Calculated properties

r2SCAN gives an O atom (bonded to 2 In and 1 Zn; to 3 In and 1 Zn without the defect; 2.74 Å from the defect) at an O vacancy (charge 0; the missing O was bonded to 4 In; nearest metals In at 1.4 Å, In at 2.1 Å, In at 2.2 Å, In at 2.5 Å and In at 3.8 Å) in amorphous oxide with a metal composition of In:Ga:Zn = 10:1:1 (remark: such values missed their lab check; a learned potential made the glass; it may ionize in a larger cell) a C_Q (e²qQ/h) of ¹⁷O of -3.28 MHz and a η_Q of 0.40.

binary-encounter-Bethe (BEB) theory on Hartree-Fock orbitals with an ωB97M-V threshold predicts that gaseous Ga(SMe)3 (name: tris(methanethiolato)gallium) (remark: this method missed its lab check) has a maximum total ionisation cross section by electron impact of 22.5 Å².

r2SCAN on HSE06 geometries gives calcium substituting for tin (Ca_Sn) in rutile tin dioxide (charge 0, spin 1, about C2v symmetry) a total spin-up minus spin-down population of the Ca atoms of -0.01 electrons, a total spin-up minus spin-down population of the O atoms of 2.05 electrons and a total spin-up minus spin-down population of the Sn atoms of -0.04 electrons.

r2SCAN ΔSCF gives an In atom (with a share of the trapped electrons; neighbours O at 2.15, 2.21, 2.28, 2.31 and 2.34 Å; nearest metal Zn at 2.74 Å; 1.95 Å from the defect) at an O vacancy (charge 0; the missing O was bonded to 3 In and 2 Zn; nearest metals Zn at 1.6 Å, In at 1.9 Å, In at 2.4 Å, Zn at 2.4 Å and In at 2.7 Å) in a-InZnO (In:Zn = 1:2) (remark: not checked against measurements; a learned potential made the glass; includes a lasting rearrangement of the glass) an In 3d chemical shift in binding energy, referenced to the average of all In sites in the defect-free film of -0.41 eV.

transition-state theory on HSE06-D3(BJ)//r2SCAN+rVV10 gives the etch step (*GeH)(*Si)2Si(OH) + HF(g) + HF(g) → (*GeH)(*Si)2SiF + HF(g) + H2O(g) (HF replacing OH, with a second HF as the proton's relay) on Si0.5Ge0.5(100) with each Si–Ge dimer capped by OH at Si and H at Ge, alternating sides along the row (at the Si that starts bonded to O at 1.66, Si at 2.35, Si at 2.36 and Ge at 2.47 Å, whose 1.66 Å bond breaks, 1.22 nm² cell) (remark: r2SCAN+rVV10 missed its lab check on barriers; one random arrangement of the alloy) a log10 k (k in s⁻¹, reaction from the adsorbed state, 25 °C) of -5.2, a log10 k (k in s⁻¹, reaction from the adsorbed state, 250 °C) of 2.0 and a log10 k (k in s⁻¹, reaction from the adsorbed state, 600 °C) of 5.8.

r2SCAN predicts that a free-standing 1.06 nm diameter [001] nanowire of Al3Ti [I4/mmm] (D022 structure, 48 atoms per repeat, as Al36Ti12) has a fractional coordination loss 1 − ⟨Z⟩/Z_bulk of the ideal cut (neighbors within 3.24 Å) of 26 % and a fraction of undercoordinated atoms in the ideal bulk-cut structure of 67 %.

LAK on r2SCAN geometries gives an O atom (bonded to 2 In, 1 Ga and 1 Zn; to 3 In and 1 Ga without the defect; 2.16 Å from the defect) at an O vacancy with one H 3.6 Å away (charge -1; as H on metal; the missing O was bonded to 3 In and 1 Ga; the metals nearest to the vacant site are Zn at 1.5 Å, Ga at 1.6 Å, In at 2.5 Å, Zn at 2.8 Å and Zn at 3.5 Å) in amorphous oxide with a metal composition of In:Ga:Zn = 3:1:2 (remark: such values missed their lab check; a learned potential made the glass; it may ionize in a larger cell; metals trap two of the electrons, and in HSE06 such forms are almost never as stable as charge +1) a C_Q (e²qQ/h) of ¹⁷O of 3.41 MHz.

r2SCAN gives a Ga atom (neighbours O at 1.82, 1.84, 1.84 and 1.90 Å; nearest metal Zn at 3.05 Å) in amorphous Ga-Zn oxide (Ga:Zn = 2:1) (defect-free, quenched sample 3) (remark: not checked against measurements; a learned potential made the glass) a Ga 1s BE shift (initial state only) vs. mean Ga BE of the defect-free film of 0.03 eV.

ωB97M-V/SMD//B3LYP-D4 predicts that the aqueous cleavage of the Si-N bond of Si(SiH3)2(NH2)-NHSiH3 (a cluster model of silicon-rich nitride) by F⁻ (3 further explicit waters, etchant at 1 mol/L, associative path) (remark: this method missed its lab check; no saddle was found, so a constrained structure stands in for it) has an electronic energy change from the separated reactants to transition state 3 (Si-N bond dissociation) of 13.9 kJ/mol.

r2SCAN predicts that interstitial H (charge +1) in amorphous In-Ga oxide (In:Ga = 1:5) (remark: not checked against measurements; a learned potential made the glass; with the core hole its sign may differ; some sites include a lasting rearrangement of the glass) has a 1σ scatter in the initial-state O 1s XPS binding-energy shift among 32 sites, each averaged over the O within 4 Å of the defect other than hydroxyl O, relative to the same atoms without it of 0.08 eV.

PBEsol ΔSCF on r2SCAN+rVV10 geometries predicts that a surface Ti atom (bonded to 5 O, and to F of the adsorbate; 2.4 Å below the adsorbate-free surface's top heavy atom) beside reacted F2 (split into 2 × F (on Ti)) on chlorinated rutile TiO2(110), with 2.6 terminal Cl and 2.6 bridging Cl per nm² (coverage 0.87 per nm²) (remark: its lab check passed, but had no case like this; the substrate's Ti line converged slowly; other products may be lower; less sure for a transition metal in a compound) has a ΔBE(Ti 2p3/2) vs. the substrate peak of -0.04 eV.

RPBE//r2SCAN+rVV10 gives the reaction Ge2H6(g) → GeH3* + GeH3* (dissociative adsorption) at the two atoms of one dimer (bare Si and bare Si) on Si0.75Ge0.25(001)-(2×1):H, with the reaction site excluded from the H coverage (2.41 nm² cell) (remark: r2SCAN+rVV10 missed its lab check on barriers; a lower path may exist; a structure isn't fully relaxed; one random arrangement of the alloy) an activation energy with respect to the adsorbed reactant of 0.85 eV, an E_TS − E(separated reactants) of 1.08 eV and an overall activation energy, largest rise from any state to a later one of 1.08 eV.

r2SCAN+rVV10 predicts that the reaction CBr4(g) → CBr3* + Br* (dissociative adsorption; CBr3 goes to the As atom and Br to the In atom) at a threefold atom at the trench's edge and the dimer atom that it bears (bare In and bare As) on clean InAs(001) with the β2(2×4) reconstruction (2.96 nm² cell) has a change in the pre-reaction adsorption energy on including ZPE of 0.00 eV and a difference in zero-point energy between the product and the separated reactants (product minus reactants) of 0.02 eV.

HSE06 + one-dimensional multiphonon theory gives the bismuth-tellurium pair (Bi_Si–Te_Si) in diamond cubic silicon (net spin 0 μB at charge +1 and 1 μB at charge 0) (remark: it has rearranged away from the named sites; depends on the cell's size; from an extrapolated curve; near or past the s-wave limit, so it only shows fast capture; such values missed their lab check badly, and real capture can be far faster) an electron capture cross section by direct multiphonon emission at 300 K for the defect in charge state +1 of 2.8e-13 cm², an electron capture cross section by direct multiphonon emission at 150 K for the defect in charge state +1 of 4.2e-13 cm², an electron capture cross section by direct multiphonon emission at 450 K for the defect in charge state +1 of 2.1e-13 cm², an electron capture coefficient C_n at 300 K by direct multiphonon capture, initial charge state +1 of 5.8e-06 cm³/s and an apparent activation energy for thermally activated electron capture, from σ_n(T) near 300 K, capture at charge +1 of -0.02 eV.

PBEsol predicts that a random distribution of Ar on the Mo sublattice of Mo (molybdenum) [Im-3m, cubic] (3.0 per 100 lattice sites) has a typical nearest-neighbour Ar–Ar separation of 5.27 angstrom, a typical separation of Ar from its nearest Mo neighbour of 2.68 angstrom and a typical nearest-neighbour Mo–Mo separation of 2.67 angstrom.

LDA predicts that the polar Pca2₁ phase of ZrO2 with 6.25 cat.% La and compensating vacancies on 1.56% of O sites (clamped to the polar phase's (111) plane at -1% biaxial strain, in its own lowest orientation, one quasi-random Zr30La2O63 cell) (remark: not checked against measurements) has an energy referenced to the polar Pca21 film of 0.0 meV per formula unit.